Simulation summary

[DFT (r2SCAN)] monoclinic ordered Hf0.5Zr0.5O2 (C2/m, No. 12): calculated smallest direct gap = 4.927 eV
[DD-r2SCANH] tetragonal perovskite PbTiO3, -1% strain applied along the [100] axis: calculated smallest direct gap = 4.340 eV
[DFT (LDA)] zinc-blende ZnO, +1.2% strain applied along the [001] axis: calculated smallest direct gap = 0.685 eV [observed: unstrained ZnO (zinc blende, F-43m): band gap 3.27 eV]
[HSE03] ScInS2 (R-3m): calculated smallest direct gap = 2.018 eV, hole mass (harmonic mean over directions) = 0.286 m_e
[hybrid DFT (HSE06)] orthorhombic Cs2AuBr (Cmcm, No. 63), constrained to the Cs2AuCl lattice: calculated smallest direct gap = 1.107 eV
[hybrid DFT (HSE06)] BaPdPt2O6 (Cmmm), on the lattice of SrPdPt2O6 (remark: doubtful): calculated smallest direct gap = 1.422 eV
[HSE06+D3(BJ)] Bi3SbSe2Te4 (R3m), +1.5% uniaxial strain along [1-100], other dimensions held: calculated smallest direct gap = 0.633 eV, energy relative to the unstrained cell = 1.880 meV/atom, uniaxial stress, positive in tension = 1.308 GPa
[rev-vdW-DF2] orthorhombic GePtS2Se2 (Imm2, No. 44), constrained to the SnPtS2Se2 lattice: calculated smallest direct gap = 0.235 eV
[DFT (r2SCAN)] orthorhombic GaSeS (Pmna, No. 53): calculated smallest direct gap = 2.295 eV
[hybrid DFT (HSE06)] trigonal GeSb4Se7 (P-3m1, No. 164), applied [1-100]–[0001] shear of +1.5%: calculated smallest direct gap = 0.370 eV
[HISS] cubic HfFeIrTl (F-43m, No. 216) (remark: doubtful): calculated smallest direct gap = 0.885 eV
[HSE06+D3(BJ)] InSbSeTe2 (C2/m), on the lattice of BiSbSeTe2: calculated smallest direct gap = 0.328 eV
[M05-2X] rhombohedral BaSiO3 (R-3m, No. 166), -4.5% strain applied along the [1-100] axis: calculated smallest direct gap = 9.537 eV
[WC] tetragonal TaN (I4_1md, No. 109), (001) plane strained biaxially by +0.8%: calculated smallest direct gap = 0.745 eV
[AM05] monoclinic Cd2PbO4 (C2/m, No. 12): calculated smallest direct gap = 0.475 eV
[DFT (r2SCAN)] tetragonal YScIn2N4 (P4mm, No. 99), uniaxial [001] strain of -3%, laterally clamped: calculated smallest direct gap = 1.073 eV
[MS2] monoclinic Ba2SrPbSe4 (P2/m, No. 10), (001) plane strained biaxially by +1.5%: calculated smallest direct gap = 2.407 eV
[N12] rhombohedral RbK2LaBr6 (R3, No. 146), (0001) plane strained biaxially by +1%: calculated smallest direct gap = 3.246 eV
[hybrid DFT (HSE06)] CsClF6 (R-3m), +2% uniaxial strain along [11-20], other dimensions held: calculated smallest direct gap = 4.751 eV
[rSCAN] tetragonal ordered Rb0.5K0.5CaAs (P4mm, No. 99): calculated smallest direct gap = 1.932 eV
[AM05] half-Heusler LiZnAs (F-43m): calculated smallest direct gap = 0.677 eV [observed: band gap 1.5 eV (direct)]
[hybrid DFT (HSE06)] IrSF (P3m1): calculated smallest direct gap = 3.155 eV
[vdW-DF3-opt2] monoclinic ordered PtGeTe0.5S0.5 (P2_1, No. 4), 20 GPa: calculated smallest direct gap = 0.933 eV
[HISS] trigonal ordered ZnS0.5Te0.5 (P3m1, No. 156), (11-20) plane strained biaxially by -2.4%: calculated smallest direct gap = 1.538 eV, energy relative to the unstrained cell = 10.23 meV/atom, mean in-plane stress, positive in tension = -2.863 GPa